DFT results

With r2SCAN meta-GGA, we obtain for Fe4Ge2Si2Zr3 in Immm a magnetic moment per atom of 0.00 μ_B/atom.
Calculations on BeSO4 in R32 with r2SCAN+rVV10 yield a magnetic moment per atom of 0.00 μ_B/atom.
Calculations on C5Si3 in I-42m with r2SCAN meta-GGA yield a magnetic moment per atom of 0.00 μ_B/atom.
With r2SCAN meta-GGA, we obtain for P3Sc4 in I-43d a magnetic moment per atom of 0.00 μ_B/atom.